Simulation summary

With r²SCAN-D4//ωB97X-D3(BJ), we obtain for the gas-phase dissociative electron attachment e⁻ + Si(OMe)3(OEt) → Si(OMe)3⁻ + OEt (remark: not checked against measurements; a structure keeps a stray imaginary mode) a thermochemical threshold energy at 0 K of 3.72 eV. With optB88-vdW//rev-vdW-DF2, we obtain for cyclo-C(CC)CHCHC(CO)CHCH adsorbed on Ru(10-11) (remark: the same calculation in rev-vdW-DF2 missed its lab check) a formation energy (against CH4(g), H2O(g) and H2(g)) of 8.05 eV. With optB88-vdW//r²SCAN+rVV10, we obtain for the reaction [CHO2]* + MoO2Cl2 → Cl* + [CHO2]MoO2Cl* at a full inhibitor layer of HCOOH (bound by HCOOH + OH* → CHO2* + H2O; 4.5 per nm²), less one molecule per cell, on amorphous Al2O3 film surface with an areal OH density of 7.2/nm² (cell footprint 1.11 nm²) (remark: not checked against measurements; one patch of a glass that a learned potential made; other bonds change too; the slab has a lower form) a transition-state energy (relative to the separated reactants) of 0.00 eV, an activation barrier (from the adsorbed state) of 0.94 eV and a reaction energy (from the separated reactants to the adsorbed products) of -0.46 eV. With r²SCAN ΔSCF on r²SCAN+rVV10 geometries, we obtain for the (101) face of alpha-cristobalite (SiO2) bearing 4.9 NH2 groups per square nanometer (remark: its lab check passed, but had no case like this; one of several forms of this termination; the surface is metastable, as it has a lower form) a core-level Si 2p3/2 binding energy (interior line, about 4 Å deep, from the vacuum level, calibrated to one measured line) of 107.02 eV and a core-level O 1s binding energy (interior line, about 4 Å deep, from the vacuum level, calibrated to one measured line) of 536.35 eV. With B2GP-PLYP-D3(BJ)//ωB97X-D3(BJ), we obtain for the gas-phase ion-pair formation e⁻ + WCl5(SMe2) → WCl4(SMe2)⁺ + Cl⁻ + e⁻ (remark: not checked against measurements) a thermochemical threshold energy at 0 K of 6.61 eV. With LAK on r²SCAN geometries, we obtain for an O atom (bonded to 3 In and 1 Zn at 2.06 to 2.22 Å) in amorphous In-Ga-Zn oxide (In:Ga:Zn = 2:1:1) (defect-free, quenched sample 7) (remark: such values missed their lab check; a learned potential made the glass) a quadrupole coupling C_Q of ¹⁷O of 2.80 MHz. With transition-state theory on r²SCAN-D4//PBE0-D3(BJ), we obtain for the gas-phase reaction PH3 + H2O → PH2(OH) + H2 (remark: not checked against measurements; the barrier from the reactants' complex may be much higher) a log10 of the rate per molecule in s⁻¹ under 100 Pa of the co-reactant (200 °C) of -25.2, a log10 of the rate per molecule in s⁻¹ under 100 Pa of the co-reactant (300 °C) of -20.2 and a log10 of the rate per molecule in s⁻¹ under 100 Pa of the co-reactant (400 °C) of -16.7. Calculations on charge-compensated Sr-doped HfO2, space group Pbcn (No. 60), 3.12% cation-site doping, 1.56% of O sites vacant (epitaxially strained to the (001) plane of the polar phase at -2% biaxial strain, in its own lowest-energy orientation, single Hf31SrO63 SQS) with r²SCAN+rVV10 yield an effective coordination number of Sr of 5.9, a mean bond length of Sr of 2.444 Å, an effective coordination number of Hf of 5.7, a mean bond length of Hf of 2.073 Å, an effective coordination number of O of 2.9 and a mean bond length of O of 2.075 Å. Calculations on the 180° ferroelectric domain wall parallel to (100) in the polar orthorhombic (Pca2_1) phase of Hf0.5Zr0.5O2 (with the tetragonal pattern kept and the polar layers in register, cations ordered in planes that alternate along c, at -1% biaxial strain across the polar axis) with HSE06 on r²SCAN+rVV10 geometries (remark: not checked against measurements) yield a calculated band gap (of a single domain, on the supercell's k-mesh) of 5.64 eV, a calculated band gap (with the walls, on the supercell's k-mesh) of 5.32 eV, a valence band edge relative to a single domain's of 0.18 eV and a conduction band edge relative to a single domain's of -0.13 eV. Calculations on the gas-phase dissociative electron attachment e⁻ + EtNH2 → CH2NH2 + CH3⁻ (parent molecule: ethylamine) with B2GP-PLYP-D3(BJ)//ωB97X-D3(BJ) (remark: not checked against measurements) yield a thermochemical threshold energy at 0 K of 3.42 eV. With PBEsol ΔSCF on r²SCAN+rVV10 geometries, we obtain for a C atom (in C3CoNO4; bonded to O and Co; one of 3 alike) of reacted Co(CO)3(NO) (inserted into a surface Si-Si bond) on Si(100)-(2×1) with the dangling bond of every dimer atom saturated by one H (coverage = 0.85/nm2) (remark: not checked against measurements; other products may be lower; less sure, as electrons probably drifted into a level that the hole pulls down) a core-level C 1s binding-energy shift (relative to C bonded to O and Co in gaseous Co(CO)3(NO)) of -2.36 eV. With detailed balance with unit sticking on r²SCAN+rVV10//rev-vdW-DF2, we obtain for SiCl3N(CH3)2/t-WSi2(112) (Si-terminated) (remark: the same calculation in rev-vdW-DF2 missed its lab check on binding energies) a log10 of the desorption rate constant in s⁻¹ (200 °C) of 7.9, a log10 of the desorption rate constant in s⁻¹ (300 °C) of 9.7 and a log10 of the desorption rate constant in s⁻¹ (400 °C) of 10.9. With transition-state theory on rev-vdW-DF2//r²SCAN+rVV10, we obtain for (cyclopentadienyl)tris(dimethylamido)hafnium adsorbed on a full inhibitor layer of butanal (bound by butanal → C4H7O* + ½ H2; 4.0 per nm²), less one molecule per cell, on clean (110) surface of tungsten (1.48 nm² slab cell, gas phase at 10 Pa) (remark: not checked against measurements; with estimated vibrations) a log10 of the equilibrium fractional coverage by the intact molecule, ignoring reactions (250 °C) of -8.3. Calculations on Ir-for-W substitution in amorphous Ru46W28N26 (sample mean, one value per site) with PBEsol on r²SCAN geometries (remark: not checked against measurements; a learned potential made the glass; only 2 sites gave a value) yield a substitution energy (against bulk Ir and bulk W) of 1.27 eV. With ωB97M-V//ωB97X-D3(BJ), we obtain for gaseous SbS2⁺ (rearranged, cation of: antimony disulfide) a ground-state spin multiplicity of 1. With harmonic transition-state theory on r²SCAN+rVV10//rev-vdW-DF2, we obtain for the reaction Ta(NH)Cl5* → Ta(NH)Cl4* + Cl* on N-terminated ε-TaN(10-11) (remark: the same calculation in rev-vdW-DF2 missed its lab check on barriers; a bond is so stretched that an adsorbate may be little more than its pieces) a log10 of the backward rate constant in s⁻¹ (300 °C, per site at unit coverages) of -11.7.